Calculated properties

Si(100)-(2×1), with one H on each dimer atom, after adding 5.1 HCl per nm², one impact of a neutral 25 eV Ar atom, incident along the normal, aimed at a point 0.1 Å from the highest Si atom, on a line that passes 1.65 Å from Cl 1.1 Å above the top and 0.10 Å from Si at the top, slab at 0 K, at the moment of the greatest force on the projectile | PBEsol on r2SCAN geometries (remark: not checked against measurements; one trajectory, not a mean) | potential energy with respect to the substrate at rest and the projectile at infinite separation: 12.44 eV
pristine α-Al$_{2}$O$_{3}$(0001), one impact of a neutral 25 eV Ar atom, incident along the normal, aimed at a point 0.1 Å from the highest Al atom, on a line that passes 0.10 Å from Al at the top and 1.61 Å from O 0.1 Å below the top, slab at 0 K, at the moment of the greatest force on the projectile | r2SCAN+rVV10 on r2SCAN geometries (remark: not checked against measurements; one trajectory, not a mean) | potential energy with respect to the substrate at rest and the projectile at infinite separation: 12.38 eV